r²SCAN+rVV10 gives the (114) surface of Ba8ZrTi7O24 (I4mm) a surface energy of 1.48 J/m^2. r²SCAN predicts that a (021) slab of InGa2As3 (Cc, No. 9) has a surface energy of 0.80 J/m^2. r²SCAN+rVV10 predicts that a (312) slab of AgCu2SbTe4 (I-42m, No. 121) has a surface energy of 0.45 J/m^2. r²SCAN gives a (010) slab of ScAlN2 (Pna21, No. 33) a surface energy of 1.90 J/m^2. r²SCAN gives the (110) surface of HfVO4 (C2/m) a surface energy of 0.92 J/m^2. PBEsol gives a (121) slab of Ta4W (I4/m, No. 87) a surface energy of 2.81 J/m^2. r²SCAN+rVV10 predicts that a (001) slab of Bi8Ge7NbTe20 (Cm, No. 8) has a surface energy of 0.16 J/m^2. r²SCAN predicts that a (103) slab of InGa16Al15As32 (I-42m, No. 121) (remark: may be polar) has a surface energy of 1.03 J/m^2. r²SCAN predicts that a (01-12) slab of Hg2NiTeO6 (R-3, No. 148) has a surface energy of 0.91 J/m^2. LDA predicts that a (110) slab of B2 NiGa (Pm-3m, No. 221) (no spin) has a surface energy of 1.39 J/m^2. r²SCAN predicts that a (40-1) slab of Lu12TaSb3O28 (C2/m, No. 12) has a surface energy of 1.22 J/m^2. r²SCAN gives a (010) slab of CaSn2O3 (Pnma, No. 62) a surface energy of 0.49 J/m^2. r²SCAN predicts that the (100) surface of Cu3Mn4ThO12 (Im-3) has a surface energy of 1.46 J/m^2. r²SCAN predicts that a (0001) slab of ikunolite (Bi4S3) has a surface energy of 0.06 J/m^2. r²SCAN+rVV10 predicts that a (001) slab of Sb3Se4 (C2/m, No. 12) has a surface energy of 0.15 J/m^2. r²SCAN gives a (100) slab of FeNi9Ga2 (P4/mmm, No. 123) a surface energy of 2.38 J/m^2. r²SCAN predicts that the (001) surface of Cu2MgSiTeSe3 (Cm) (remark: may be polar) has a surface energy of 0.82 J/m^2. r²SCAN+rVV10 predicts that a (310) slab of Zr3Si2 (P4/mbm, No. 127) has a surface energy of 2.36 J/m^2. r²SCAN gives the (110) surface of V2WO6 (P42/mnm) a surface energy of 0.86 J/m^2. r²SCAN predicts that a (010) slab of wolframite-type NiMoO4 has a surface energy of 0.73 J/m^2. r²SCAN gives a (110) slab of Ba3Ga2N4 (Pnna, No. 52) a surface energy of 0.82 J/m^2. r²SCAN+rVV10 predicts that a (01-12) slab of Ho3SnSe2 (P-3m1, No. 164) has a surface energy of 0.75 J/m^2. RPBE predicts that a (310) slab of PtAg2S (Cmcm, No. 63) (remark: perhaps lowered by a distortion) has a surface energy of 0.28 J/m^2. r²SCAN gives a (011) slab of Ag8Zn3Sc4ZrF28 (P1, No. 1) a surface energy of 0.42 J/m^2.